{"compound": "Rb2PdH6", "space_group": "Fm-3m", "method": "LDA+SOC", "CBM effective mass [mₑ]": 0.68}
{"compound": "BaSr2CaS4", "space_group": "Cmmm", "system": "-1% biaxial strain in the (001) plane", "method": "TPSS", "remark": "doubtful", "CBM effective mass [mₑ]": 0.42}
{"compound": "huntite-type Al3YB4O12", "system": "12 GPa", "method": "HSE06", "CBM effective mass [mₑ]": 1.82}
{"compound": "C6H28N6S6Ge2", "space_group": "P-1", "method": "mBEEF", "remark": "doubtful", "CBM effective mass [mₑ]": 2.45}
{"compound": "WBi2O6", "space_group": "C2/m", "system": "-3% axial strain in the [010] direction", "method": "mBJ", "CBM effective mass [mₑ]": 1.25}
{"compound": "GaBNP", "space_group": "C2/m", "method": "r2SCAN", "CBM effective mass [mₑ]": 0.43}
{"compound": "Ba4PbBr10", "space_group": "I4/m", "method": "r2SCAN", "CBM effective mass [mₑ]": 1.42}
{"compound": "CdPb4Se2Te3", "space_group": "I4mm", "method": "r²SCAN+rVV10", "CBM effective mass [mₑ]": 0.16}